Computed values

1. ordered SrHf$_{0.5}$Zr$_{0.5}$O$_3$ in I4/m: DFT-PBE enthalpy of formation -3.4 eV per atom
2. ZrGe$_2$Si$_3$N$_8$ in C2/m: DFT-PBE enthalpy of formation -0.4 eV per atom
3. In$_2$GaTe$_3$ in P-3m1: DFT-r2SCAN enthalpy of formation -0.3 eV per atom
4. In3Sb3SeS8 in Cm: PBE+D3(BJ) enthalpy of formation -0.5 eV per atom
5. Ba$_3$CdGe$_4$Si in Cm: BLYP (remark: doubtful: it includes the strain energy of another functional's geometry) enthalpy of formation -0.3 eV per atom
6. ordered Sn$_{0.25}$Si$_{0.25}$Ge$_{0.5}$ in I-42d: DFT (LDA) enthalpy of formation 0.0 eV per atom
7. NbSnS2Se2 in Cm, sheet, 1 layer: r2SCAN+rVV10 (remark: doubtful: it includes the strain energy of another functional's geometry) enthalpy of formation -0.7 eV per atom
8. calcite-type SrCO$_3$ in R-3c: DFT (LDA) enthalpy of formation -2.6 eV per atom [experimental value: SrCO3 (Pnma): formation enthalpy = -1220.1 kJ/mol, or -2.5291 eV/atom (298 K)]
9. ordered Mg$_{0.5}$Zn$_{0.5}$O in Pmc2$_1$: DFT (LDA) (remark: doubtful: it includes the strain energy of another functional's geometry) enthalpy of formation -2.4 eV per atom
10. ordered InGa$_{0.5}$Al$_{0.5}$O$_3$ in Cm: PBE+D3 enthalpy of formation -1.9 eV per atom
11. Fe$_3$Co in Cmmm: DFT-PBEsol (remark: doubtful: it includes the strain energy of another functional's geometry) enthalpy of formation 0.0 eV per atom
12. ordered Ta$_{0.5}$Nb$_{0.5}$VSe$_5$ in Cm: DFT (LDA) (remark: doubtful: it includes the strain energy of another functional's geometry) enthalpy of formation -0.3 eV per atom
13. HfTiNbN3 in Imm2: DFT-PBEsol enthalpy of formation -1.7 eV per atom
14. Ru$_3$IrO$_8$ in P2/m: DFT (LDA) enthalpy of formation -1.3 eV per atom
15. ordered In$_{0.8}$Al$_{0.2}$P$_{0.6}$Sb$_{0.4}$ in R3m: DFT-PBE (remark: doubtful: it includes the strain energy of another functional's geometry) enthalpy of formation -0.2 eV per atom
16. rhombohedral BiI$_3$ in R-3: PBEsol+D3 (remark: doubtful: it includes the strain energy of another functional's geometry) enthalpy of formation -0.8 eV per atom [experimental value: formation enthalpy = -151 kJ/mol (298 K)]
17. ordered Sn$_{0.5}$Ge$_{0.5}$Bi$_2$Te$_4$ in C2/m, isolated sheet, 1L: rev-vdW-DF2 enthalpy of formation -0.2 eV per atom
18. OsSbSe in P2$_1$/c: DFT-PBEsol enthalpy of formation -0.2 eV per atom
19. In$_4$B$_4$N$_4$AsP$_3$ in P3m1: DFT-PBEsol enthalpy of formation -0.2 eV per atom
20. Mn$_2$CdSi in P4/mmm: DFT-PBEsol enthalpy of formation 0.0 eV per atom
21. Sn2Si2S2Te5Se, sheet: DFT-PBEsol enthalpy of formation -0.1 eV per atom
22. wurtzite LiBr: DFT-PBEsol enthalpy of formation -1.7 eV per atom [experimental value: LiBr (NaCl type, Fm-3m): formation enthalpy = -83.9 kcal/mol (298 K)]
23. TiN: DFT-PBEsol (remark: doubtful: it includes the strain energy of another functional's geometry) enthalpy of formation -2.0 eV per atom [experimental value: formation enthalpy = -338 kJ/mol (rock-salt (B1), 293 K)]
24. SrCa$_2$PbO in P4/mmm: LAK enthalpy of formation -1.6 eV per atom